First-principles data

We ran PBEsol on a neutral Y vacancy (site 1 of 3) in Y4S3O4 (Amm2) (33-atom cell, from the pure elements) (remark: doubtful) and found that its energy of formation is 11.87 eV.
When V substituting for Sr in infinite-layer SrCuO2 (P4/mmm) (1 in 8) is calculated with r2SCAN (remark: doubtful: it includes the strain energy of another functional's geometry), the energy of substitution is 2.02 eV.
When GaAl2PAs2 (010) (Imm2, No. 44) (5.9 Å thick film) is calculated with PBEsol, the γ_surf is 0.90 J m⁻².
We ran HISS+SOC on TaN (110) (I41md, No. 109) (13.3 Å thick film) and found that its calculated lowest direct band-gap energy E_dir is 0.947 eV.
When Sn3Si6C (100) (Imm2, No. 44) (7.8 Å thick film) is calculated with MS-B86bl (remark: doubtful: it includes the strain energy of another functional's geometry), the γ_surf is 0.73 J m⁻².
We ran PBEsol on C_N (site 2 of 3) in WYN3 (Pm, No. 6) (1 of 21 replaced) and found that its energy of substitution is 3.98 eV.
When neutral Vac_Rb in Rb2SiH5F (I4mm, No. 107) (simulation box of 36 atoms) is calculated with r2SCAN, the net spin magnetisation per cell is 1 μB and the max. atomic spin moment m_s is 0.035 μB.
We ran HSE12 on Br_O in rutile VO2 (1 of 16 replaced) and found that its net spin magnetisation per cell is 9 μB and its max. atomic spin moment m_s is 1.172 μB.
When Fe11Si5 (Pm-3m, No. 221) is calculated with AM05, the density of states within about 0.4 eV of the Fermi energy is 0.831 states/eV per atom, the spin polarisation near the Fermi level is 30.06 % and the max. atomic spin moment m_s is 2.566 μB.
When Al4CdP4S (Cm, No. 8) is calculated with r2SCAN0, the calculated E_gap is 3.35 eV.
We ran EV93 on AlZnCu4 (010) (C2/m, No. 12) (5.2 Å thick film) and found that its electron work function is 3.78 eV.
We ran r2SCAN on CoRu2Mn3As3 (010) (Amm2, No. 38) (22.0 Å thick film) and found that its γ_surf is 1.50 J m⁻².
When the (11-20) surface of Ca4Ag2InGa (R-3m) (13.0 Å film) is calculated with r2SCAN+SOC, the electron work function is 3.20 eV.
We ran r2SCAN on neutral Cr_Cu in cubic spinel Cr2CuO4 (supercell size: 28 atoms, reference: pure elements) and found that its energy of formation is -2.32 eV.
When the (11-20) surface of CaLaPt4In2 (P-6m2) (6.9 Å film) is calculated with HSE06, the electron work function is 3.58 eV.
We ran MACE-MPA-0 (machine-learned potential) on the (001) surface of β-OsP4 (P-1) (4.7 Å film) and found that its γ_surf is 1.43 J m⁻².